DFT results

When SnGe (F-43m) is calculated with PBEsol, the cell volume per atom is 28.5 Å3/atom.
We ran PBEsol on Nb6AlSb (Pm-3, cubic) and found that its lattice parameter a is 5.192 angstrom.
When a sheet of 3R-MoSe2 (1 layer) is calculated with vdW-DF-C09, the electron affinity χ is 4.03 eV.
When a sheet of PbSnO2 (P4mm) (3 layers) is calculated with LDA (remark: doubtful), the ionization potential (IP) is 5.65 eV.
We ran MACE-MPA-0 (machine-learned potential) on the (001) scheelite-type CaSeO4 surface (8.7 Å film) and found that its E_surf is 0.34 J m⁻².
When the (10-10) Mg2CdZn3O6 surface (P31m, trigonal) (9.9 Å film) is calculated with r²SCAN, the electron affinity χ is 3.87 eV.
When the (11-20) CdHgZnS3 surface (P3m1, trigonal) (4.1 Å film) is calculated with PBE, the ionization potential (IP) is 5.92 eV.
When a sheet of Ta2Nb2SSe7 (Cm) (1 layer) is calculated with PBEsol, the electronic DOS in a window of about ±0.2 eV centered on the Fermi energy is 0.568 states/eV per atom.
When the (110) NaCl-type SrTe surface (4.8 Å film) is calculated with PW91 (remark: doubtful: it includes the strain energy of another functional's geometry), the E_surf is 0.47 J m⁻².
When the (001) surface of MoFe2B4 (Immm) (18.8 Å film) is calculated with r²SCAN (remark: doubtful: it includes the strain energy of another functional's geometry), the E_surf is 2.07 J m⁻².
When the neutral carbon vacancy (V_C) (site 2 of 2) in Zr5Al2C3 (C2/m, monoclinic) (30-atom cell) is calculated with r²SCAN, the average outward relaxation of the first-neighbor shell around the defect is 0.068 angstrom and the largest atomic shift in the host crystal is 0.074 angstrom.
We ran SevenNet-0+D3(BJ) (machine-learned potential) on a (100)-oriented surface of rutile (TiO2) (7.0 Å film) and found that its E_surf is 1.06 J m⁻². In the lab, TiO2 (rutile, P42/mnm) shows a mean surface energy of 2.2 J/m² (surface enthalpy).